ZrSiO4 with an amorphous structure, reaction Zr-O + NH3 → Zr-NH2 + H-O of one molecule with one Zr-O bond, at one representative 2.24 Å Zr–O bond, attacked Zr coordinated by 6 O, leaving O by 1 Si and 2 Zr at 106° and 129° to that bond / PBE0-D3(BJ) on r2SCAN+rVV10 geometries (remark: barely checked against measurements; a learned potential made the glass; other bonds change too; probably about 0.2 eV too low, to judge by coupled cluster on molecules; the search is unsure in glasses with a metal; includes the molecule's move from another atom, where it may react more easily; the attacked bond doesn't fully break) / activation barrier (from the molecule's lowest state beside the bond): 3.53 eV
β-trisilicon tetranitride, hydrogen–vacancy defect pair (H_i–V_N), N site surrounded by 3 Si atoms averaging 1.73 Å away, m_tot(q = +1) = 1 μB, m_tot(q = 0) = 0 μB, q = +1 not in its ground-state configuration / HISS (remark: one charge is never the lowest (negative U); such values missed their lab check) / emission width at 0 K (electron capture at charge +1): 0.69 eV
outward transport of sulfur atoms at the ZrSi2 (021) facet terminated by silicon, axis convention c < a < b, Γ_S = 1.6 nm⁻², subsurface (0–2.58 Å) to surface, between the most stable sites / r2SCAN+rVV10 + harmonic transition-state theory on rescaled rev-vdW-DF2 geometries and vibrations (remark: not checked against measurements; metastable, as a structure with a displaced host atom lies over 1 eV lower) / log10 of the rate constant in s⁻¹ (200 °C): 9.4 / log10 of the rate constant in s⁻¹ (300 °C): 10.0 / log10 of the rate constant in s⁻¹ (400 °C): 10.5
a single Au adatom at a close-packed step of Au(100) / r2SCAN+rVV10 (remark: this method missed its lab check on metal adatoms) / adsorption energy at the step's foot, from the free atom (negative if bound): -3.611 eV
gallium monophosphide (GaP), carbon in an interstitial position (C_i), ground-state configuration along the migration path / r²SCAN (remark: not checked against measurements) / lowest principal value of the elastic dipole (positive if it expands the crystal) (charge +2, Fermi level at the valence band top): -0.7 eV / middle principal value of the elastic dipole (positive if it expands the crystal) (charge +2, Fermi level at the valence band top): 7.5 eV / highest principal value of the elastic dipole (positive if it expands the crystal) (charge +2, Fermi level at the valence band top): 18.4 eV
elementary step Rh(cyclo[CCHCHCHCH])(ads) → Rh(ads) + cyclo[CCHCHCHCH](ads) on the Rh(100) surface / RPBE//rev-vdW-DF2 (remark: this method puts whole depositions too far uphill; an adsorbate's ring lies on the surface, and has nearly left its metal) / reaction energy (each species adsorbed separately): 0.39 eV
otherwise clean InP(111)A-2×2, reaction AsH3(g) + CH3* → AsH2* + CH4(g) (exchange with a surface group; the molecule's H atom bonds to the surface group's C atom, and the rest of the molecule stays on the surface) at a surface In atom, a neighbouring P bears H, 1.80 nm² cell / transition-state theory on HSE06-D3(BJ)//r2SCAN+rVV10 (remark: not checked against measurements) / log10 of the rate of crossing the barrier in s⁻¹ (from the gas at 1 Torr, per free site, 400 °C): -0.3 / log10 of the rate of crossing the barrier in s⁻¹ (from the gas at 1 Torr, per free site, 550 °C): 0.2 / log10 of the rate of crossing the barrier in s⁻¹ (from the gas at 1 Torr, per free site, 700 °C): 0.5 / log10 of the rate constant of crossing the barrier in s⁻¹ (from the adsorbed state, 400 °C): 5.5 / log10 of the rate constant of crossing the barrier in s⁻¹ (from the adsorbed state, 550 °C): 6.6 / log10 of the rate constant of crossing the barrier in s⁻¹ (from the adsorbed state, 700 °C): 7.3
CF2 adsorbed on bare tetragonal W2N(001), of the β-Mo2N type, coverage 0.68 per nm², intact / r2SCAN+rVV10 (remark: the surface is metastable, as it has a lower form; at best metastable, as a reacted form is lower in r2SCAN+rVV10) / deformation energy of the surface: 0.25 eV / deformation energy of the adsorbate: 0.04 eV / interaction energy of the deformed adsorbate and surface: -3.38 eV / nonlocal dispersion term of the adsorption energy: -0.18 eV / zero-point energy change on adsorption: 0.07 eV / highest harmonic wavenumber of the adsorbate: 1160 cm-1
fluorinated wurtzite ZnO(10-10), with 11.9 F per nm², Cl atom (in Cl4Ta; bonded to Ta; one of 2 alike) of reacted TaCl5 (split into Cl4Ta (on F, O and Zn) and Cl (on Zn)), coverage 0.75 per nm² / HSE06 ΔSCF on r2SCAN+rVV10 geometries (remark: its lab check passed, but had no case like this; the surface is metastable, as it has a lower form; other products may be lower) / core-level Cl 2p3/2 binding energy (from the vacuum level of the adsorbate-free surface, calibrated to one measured line): 205.97 eV
glassy Ga2O3, Ga atom (bonded to 5 O at 1.90 to 2.19 Å), pristine, quenched model 7 / r²SCAN (remark: such values missed their lab check; a learned potential made the glass) / quadrupole coupling C_Q of ⁷¹Ga: 5.0 MHz / field-gradient asymmetry η: 0.69
carbon (C) (space group Fd-3m), sodium in an interstitial position (Na_i), charge state +1 / PBEsol (partly with r2SCAN force constants) + T-matrix (remark: not checked against measurements; from a small supercell, whose images affect the defect strongly) / lowest resonant phonon-scattering frequency (sharp or broad, from the scattering phase shifts): 12 THz
amorphous TiSi2O6, one He atom, at one cell's lowest site, centred 2.87 Å from the nearest atom of the undisturbed glass, closest contact He to O 3.11 Å / r2SCAN on r2SCAN+rVV10 geometries (remark: not checked against measurements; a learned potential made the glass; bonds of the glass change; counted from a lower form of the glass) / solution energy (from the free gas, negative if bound): -0.01 eV
gallium mononitride (GaN) (space group P63mc), Cu interstitial at a perfect basal screw dislocation, Burgers vector 1/3⟨11-20⟩, line along ⟨11-20⟩, core structure: shuffle set, in the middle of a six-membered ring, one defect per 12.7 Å of line / r²SCAN (remark: this method missed its lab check in Si; the core shifts or is rebuilt, so it depends on the defects' spacing) / binding energy to the dislocation (positive if they attract, Fermi level 0.16 eV above the valence band): 2.12 eV / binding energy to the dislocation (positive if they attract, Fermi level 2.15 eV above the valence band): 2.11 eV
chlorine loss from adsorbed Si2Cl6 (Si2Cl6* → SiCl2SiCl3* + Cl*) on the Ni/Si-terminated NiSi(010) slab with bulk axes b < a < c / RPBE//rev-vdW-DF2 (remark: DFT didn't follow the whole path; the reactant is unbound in this method, so this means little) / activation barrier from the adsorbed reactant: 0.83 eV
m-zirconium(IV) oxide, hafnium–germanium defect pair (Hf_Zr–Ge_Zr), charge +1, spin 1/2, about C1 symmetry, nucleus: O with 3 Zr at 2.06 to 2.15 Å, 2.62 Å from the atom with the most spin / HSE / net p spin on the atom (in its PAW sphere): 0.062 electrons
stibnite diantimony trisulfide, silver in an interstitial position (Ag_i) / HSE / distance from the Ag atom to its nearest neighbour, S (charge +3): 2.45 Å / distance from the Ag atom to its nearest neighbour, S (charge +1): 2.39 Å / distance from the Ag atom to its nearest neighbour, S (charge -1): 2.50 Å
the gas-phase dissociative electron attachment e⁻ + BMe2(CH2SiMe3) → BMe(CH2SiMe3) + CH3⁻ / B2GP-PLYP-D3(BJ)//ωB97X-D3(BJ) (remark: not checked against measurements) / thermochemical threshold energy at 0 K: 4.36 eV
iPrOH adsorbed on aminated monoclinic HfO2(001), with 3.8 bridging NH2 and 3.8 bridging OH per nm², molecularly adsorbed at 0.95 per nm² / RPBE-D3//r2SCAN+rVV10 (remark: not checked against measurements; the surface is metastable, as it has a lower form) / adsorption energy (negative if bound): -0.88 eV
amorphous gallium-zinc oxide (5:1 Ga:Zn), Zn atom (bonded to 4 O; 3.45 Å from the defect) at an O vacancy (charge 0; the missing O was bonded to 2 Ga and 1 Zn; nearest metals Ga at 1.3 Å, Zn at 1.8 Å, Ga at 2.4 Å, Ga at 2.9 Å and Zn at 3.5 Å) / LAK on r2SCAN geometries (remark: such values missed their lab check; a learned potential made the glass) / quadrupole coupling C_Q of ⁶⁷Zn: 10.3 MHz
bixbyite yttrium sesquioxide, zirconium replacing yttrium (Zr_Y), Y site surrounded by 6 O atoms averaging 2.28 Å away, m_tot(q = 0) = 1 μB, m_tot(q = -1) = 0 μB, q = -1 not in its ground-state configuration / DD-r2SCAN (remark: a lower electronic state was found; the host also self-traps holes; such values missed their lab check) / vertical emission energy if radiative (hole capture at charge -1): 5.15 eV
carborundum (SiC) (space group F-43m), interstitial He at the Si-core 90° Lomer dislocation, Burgers vector 1/2⟨110⟩, line along ⟨110⟩, glide plane (001), core structure: 5/7 ring, one defect per 12.3 Å of line / r²SCAN (remark: the crystal between the cell's cores is strongly sheared) / distance from He to its nearest atom (in the bulk, charge 0): 1.94 Å / Löwdin charge of He (in the bulk, charge 0): 0.14 e / relaxation volume (in the bulk, charge 0): 3.9 Å³
InGaZnO4 quenched into the amorphous state at 3 K ps⁻¹, Ga atom (bonded to 4 O; 3.93 Å from the defect) at an O vacancy holding two H (charge 0; as two H on metals; the missing O was bonded to 2 In and 2 Zn; nearest metals In at 2.0 Å, Zn at 2.0 Å, Zn at 2.2 Å, In at 2.7 Å and Ga at 3.3 Å) / HSE06 on r2SCAN geometries (remark: such values missed their lab check; a learned potential made the glass) / quadrupole coupling C_Q of ⁷¹Ga: -21.1 MHz
CCCH2O(a) → CCCHO(a) + H(a) on the Ir(100) facet / rev-vdW-DF2 / C-H distance in the transition state (breaking bond): 1.20 Å / magnitude of the transition state's imaginary frequency (rigid slab): 317 cm-1 / net Bader charge on the adsorbate in the transition state: -0.85 e / zero-point correction to the forward barrier: -0.09 eV
In2O3 (bixbyite), (111) surface, no adsorbates, ligand transfer O* + MoF6 → O-MoF5* + F*, which hands F to a top In atom (originally bonded to 5 O), surface unit cell of 1.78 nm² / rev-vdW-DF2//r2SCAN+rVV10 (remark: not checked against measurements; a higher saddle may lie on the way; the ligand ends on another atom) / activation barrier (from the adsorbed state): 0.11 eV / transition-state energy (relative to the separated reactants): -1.15 eV / reverse barrier: 0.52 eV / overall barrier (largest rise from any state to a later one): 0.11 eV
wurtzite GaN co-doped with Ca (16.7% of cation sites) and Si (16.7% of cation sites), (0001) epitaxial film, 0% biaxial strain, alloy modeled by one Ga32Ca8Si8N48 SQS / GGA-PBEsol (remark: not checked against measurements) / static permittivity perpendicular to c (at fixed strain): 11.31 / static permittivity along c (at fixed strain): 12.59
near-interface N_O plus H in an a-Al2O3/a-InGaZn4O7 stack, d_int = 2.2 Å (in a-InGaZn4O7, from interface #1) / HSE (remark: one site in one model; the passivant doesn't stay bonded at the defect; its depth differs with its charge) / net spin moment (charge state +2): 2 μB / largest Hirshfeld spin of one atom, on N (charge state +2): 1.42 μB
O vacancy near the interface of ZrO2/SiO2 on the Si(001) substrate, 0.1 Å into the a-SiO2 layer from interface 3, its second interface with ZrO2, bonded to 3 Zr / r²SCAN (remark: one site in one model; shallow levels aren't counted) / stable charge with the Fermi level at the VBM of Si: 1 e / stable charge with the Fermi level at the CBM of Si: 0.00 e
gas-phase ion-pair formation e⁻ + SiF(NMe2) → SiF⁻ + NMe2⁺ (rearranged) + e⁻ / CCSD(T)//ωB97X-D3(BJ) (remark: not checked against measurements) / thermochemical threshold energy at 0 K: 9.13 eV
bare Si(111), with adatoms and rest atoms (2×2), In atom (in CH3In; bonded to C, and to 2 Si of the surface) of reacted InMe3 (split into CH3In (on Si) and 2 × CH3 (on Si)), areal coverage of 0.65 per square nanometer / r2SCAN ΔSCF on r2SCAN+rVV10 geometries (remark: not checked against measurements; the real surface's full reconstruction is left out; other products may be lower) / core-level In 3d5/2 binding-energy shift (relative to In bonded to 3 C in gaseous InMe3): -1.87 eV / initial-state part of the In 3d5/2 shift (relative to In bonded to 3 C in gaseous InMe3): 0.78 eV / final-state (screening) part of the In 3d5/2 shift (relative to In bonded to 3 C in gaseous InMe3): -2.65 eV
sinoite (disilicon dinitride oxide), phosphorus–aluminum defect pair (P_Si–Al_Si), ground-state structure at each charge state q / HSEsol (remark: not checked against measurements) / relaxation volume (charge 0): 1.5 Å³ / slope of the formation energy with tensile biaxial strain in the (001) plane (charge 0): -32 meV/% / slope of the formation energy with tensile strain under uniaxial stress along [100] (charge 0): -22 meV/%
formation of Zn(C2H4)(C2H5) and CH4 from Zn(C2H5)2 and CH3 via gas-phase abstraction / ωB97X-D3(BJ) / C-H distance (reacting bond in the first reactant): 1.10 Å / C-H Mayer bond order (reacting bond in the first reactant): 0.98 / Hirshfeld charge on the Zn in the first reactant: 0.48 e / Hirshfeld charge on the C at the reaction site in the first reactant: -0.14 e
Al at the Ir(111)/N-terminated wurtzite AlN(000-1) coincidence interface, lowest-energy interstitial site, 1 solute per 0.77 nm², 4:3 surface-cell coincidence, twist 30°, AlN strain 1% and 1% / r²SCAN (remark: not checked against measurements; an idealized interface, with no sites tried inside the AlN) / segregation energy from a substitutional site in bulk Ir (negative if bound): -0.31 eV